Computed values

Q: What does HSE06+D3(BJ) give for Mo₃ZrS₆Te₂ in Imm2, No. 44?
A: The average DOS within approximately ±0.4 eV of the Fermi level is 0.289 states/eV per atom.

Task: estimate the PBEsol result for CsRbBa2AsSb in P4mm.
Answer: volume 46.4 A^3/atom

Q: What does PBEsol give for a neutral vacant Sc site (Va(Sc)) in a sheet of Sc₂CF₂ (35-atom supercell)?
A: The largest single-site spin moment (m_max) is 0.143 μB.

Q: What does MACE-MPA-0 (machine-learned potential) give for a neutral In-on-Sb antisite (site 1 of 3) in In3Al4As4Sb3 in Cm (42-atom cell, from the pure elements)?
A: The energy of formation is 1.30 eV.

Q: What does GAM give for the (100) surface of Cd2HgTe3 in Pmn21 (9.2 Å film)?
A: The calculated direct band gap is 1.137 eV.

Q: What does r2SCAN give for a (100) slab of Y₃Pd₂ in P4/mbm, No. 127 (11.5-Å-thick slab)?
A: The workfunction is 3.32 eV.

Q: What does MS-B86bl give for a (001) film of BaAuGa2 (about 14 Å thick (on the ordered crystal's own axes), with In for the outermost Ga)?
A: The average DOS within approximately ±0.2 eV of the Fermi level is 0.618 states/eV per atom.

Q: What does r2SCAN give for the (100) surface of Pt5NiGeSi2 in I-4m2 (3.9 Å film)?
A: The average nearest-neighbor distance ⟨dNN⟩ is 2.384 Å, the slab thickness between the outermost nuclei is 4.035 Å and the minimum distance between any two atoms is 2.328 Å.

Task: estimate the vdW-DF3-opt1 result for Sn₃SSe₅ in P31m, No. 157.
Answer: volume 25.2 A^3/atom

Task: estimate the r2SCAN result for Ta₄V₃ in P6/mmm, No. 191.
Answer: lattice constant a 4.969 Å and c lattice constant 5.292 Å

Task: estimate the HSE06 result for the (110) surface of Sc2RuIr in Fm-3m (6.7 Å film).
Answer: calculated E_gap 0.00 eV

Q: What does PBEsol give for As substituting for S (next to 2 Hg and 2 Zn) in MgHg3Zn2S6 in Cm (1 in 18) (remark: doubtful)?
A: The substitution energy is 1.89 eV.